First-principles data

Crystal & Case & Functional & Remark & Result \\
\hline
adlayer of IrCp on Ir(100) & supercell area of 1.19 nm² & r²SCAN+rVV10//rev-vdW-DF2 & not checked against measurements; a forced packing, past saturation & mean formation energy per adsorbate at 5.0 per nm², against Ir(s), CH$_4$(g) and H$_2$(g) 6.26 eV \\
an adlayer of atomic Si on Rh(100) & 1.16 nm² cell & rev-vdW-DF2 & at best metastable in rev-vdW-DF2 & adlayer formation energy per adsorbate at 16.3/nm², with gaseous SiH$_4$ and H$_2$ as reference states -1.18 eV \\